Calculated properties

crystal  method  remark  result
non-crystalline Bi<sub>2</sub>O<sub>3</sub>-Ta<sub>2</sub>O<sub>5</sub>-HfO<sub>2</sub> (42.9 mol% Ta<sub>2</sub>O<sub>5</sub> and 9.5 mol% HfO<sub>2</sub>, balance Bi<sub>2</sub>O<sub>3</sub>)  r2SCAN+rVV10  a learned potential made the glass  dens. 8.389 g/cc; modulus of elasticity in tension 72.8 GPa; ⟨CN_cation⟩ 5.67; mean bond length 2.145 angstrom; per-atom formation energy -2.37 eV per atom
non-crystalline Te<sub>50</sub>Sb<sub>22</sub>Ge<sub>15</sub>Se<sub>13</sub>  r2SCAN with HSE06's shift  a learned potential made the glass  refractive index at 1550 nm 4.439
non-crystalline SnO<sub>2</sub>-GeO<sub>2</sub>-WO<sub>3</sub>-SiO<sub>2</sub> (25 mol% GeO<sub>2</sub>, 20 mol% WO<sub>3</sub> and 5 mol% SiO<sub>2</sub>, balance SnO<sub>2</sub>)  r2SCAN+rVV10  a learned potential made the glass  dens. 5.668 g/cc; modulus of elasticity in tension 72.9 GPa; ⟨CN_cation⟩ 5.21; mean bond length 1.939 angstrom; per-atom formation energy -1.86 eV per atom
non-crystalline Te<sub>44</sub>Sb<sub>28</sub>Se<sub>28</sub>  r2SCAN+rVV10  a learned potential made the glass  dens. 5.571 g/cc; modulus of elasticity in tension 20.0 GPa; average CN 2.51; mean bond length 2.766 angstrom; per-atom formation energy -0.0428 eV per atom